First-principles data

Calculations on the (100) surface of RbAgGaF6 in C2 (11.5 Å film) with HSE06 yield a VBM depth below vacuum of 7.52 eV. With r2SCAN, we obtain for the (11-20) surface of CdS in R3m (8.2 Å film) a VBM depth below vacuum of 6.32 eV. In the lab, CdS (P63mc) shows an ionisation energy of 7.21 eV.